Computed values

Compound; Symmetry; Case; Method; Remark; top zone-centre optical mode [cm^-1]
Al4 Cu1 Ni1 Rh6; I4/mmm, tetragonal; biaxial ε∥ = -1.5%, (100) plane; r2SCAN meta-GGA; without LO-TO splitting; 388
chalcopyrite MgSiP2; -; -; PET-OMAD-S (machine-learned potential); without LO-TO splitting; 477